First-principles data

r2SCAN+U+rVV10 run on KLiMnBr4 (space group P21/m) finished: effective hole mass parallel to b = 0.61 m_e, m_h* along a = 9.2 m_e
r2SCAN+U run on rhombohedral BaCo3V2O10H2 (space group R-3m) finished: hole effective mass in the ab plane = 6.0 m_e
r2SCAN+rVV10 run on monoclinic C10H14N2O4Se (space group P21) finished: effective hole mass parallel to b = 11 m_e, hole mass 10° off the bc-plane normal = 40 m_e
r2SCAN meta-GGA run on monoclinic RuCuSr2O6 (space group C2/m) finished: hole mass 5° off the bc-plane normal = 11 m_e, hole mass m_h (⊥ to that direction) = 1.9 m_e
r2SCAN+rVV10 run on Tl2TcBr4Cl2 (space group C2/m) finished: effective hole mass along a direction tilted 9° from the c axis = 1.4 m_e, effective hole mass parallel to b = 2.7 m_e, hole mass 9° off the bc-plane normal = 3.0 m_e
r2SCAN meta-GGA run on orthorhombic Mo3In2O12 finished: effective hole mass parallel to b = 8.9 m_e, hole effective mass along c = 9.2 m_e, m_h* along a = 13 m_e
r2SCAN meta-GGA run on tetragonal AmFr3F8 (space group I4/mmm) finished: hole effective mass in the ab plane = 26 m_e, hole effective mass along c = 6.0 m_e
r2SCAN+rVV10 run on orthorhombic ZnAgKS2 (space group Cmme) finished: m_h* along a = 0.30 m_e, hole effective mass along c = 1.5 m_e, effective hole mass parallel to b = 1.9 m_e